Simulation summary

1. Sn3Se5S, two-dimensional (2D) nanosheet, in-plane εxx = εyy = +2%: DFT-LDA effective mass of electrons 0.33 m₀
2. HfWO4 in Cmmm: r2SCAN meta-GGA electronic DOS in a window of about ±0.2 eV centered on the Fermi energy 0.718 states/eV per atom
3. Pb3ZrTi2O9 in Pm: r2SCAN meta-GGA cell volume per atom 13 Å^3/atom
4. Pb2SnZr3O9 in P-3m1: DFT (PBEsol) (remark: without LO-TO splitting) highest optical phonon frequency at Γ 839 cm-1
5. LuGaAl2O6 in R3: DFT (PBE) calculated minimum direct energy gap 3.738 eV
6. tellurium-I, ε_biax = -0.5% in the (0001) plane: GW (G₀W₀@PBEsol) calculated minimum direct energy gap 0.408 eV [lab value: unstrained Te (hexagonal, P3121): band gap 0.34 eV]
7. WZ gallium monoarsenide, ε_biax = -1.5% in the (0001) plane: DFT (PBEsol) lowest zone-centre optic mode frequency (negative when imaginary) 52.35 cm-1
8. Zn2AsBr in R3m: DFT-LDA bulk modulus B 42 GPa
9. ordered GaP0.6As0.4 in Imm2, lattice parameters set to In5P3As2 values: PET-OMAD-S+D3(BJ) (machine-learned potential) bulk modulus B 23 GPa
10. InAlAsSb in Pmm2: DFT (PBEsol) E_form -0.2 eV atom⁻¹
11. BiAsSeTe2 in R3m, on the lattice of BiSbSeTe2: HSE06 hybrid DFT calculated energy gap 0.3 eV
12. Ga3AlPSb3 in Cm: DFT (PBE) cell volume per atom 28 Å^3/atom